According to r²SCAN+rVV10, Ba2 Ca1 Te3 (space group P-3m1) has an elastic stiffness constant C11 of 59.3 GPa, an elastic stiffness constant C12 of 19.0 GPa, an elastic stiffness constant C13 of 26.0 GPa, an elastic stiffness constant C33 of 55.4 GPa, an elastic stiffness constant C44 of 28.9 GPa and an elastic stiffness constant C14 of 10.0 GPa.
According to DFT-r2SCAN, Ca8 Ga1 Ge2 (space group C2/m) has an elastic stiffness constant C11 of 35.5 GPa, an elastic stiffness constant C12 of 22.0 GPa, an elastic stiffness constant C13 of 20.5 GPa, an elastic stiffness constant C22 of 60.5 GPa, an elastic stiffness constant C23 of 20.0 GPa and an elastic stiffness constant C33 of 44.2 GPa.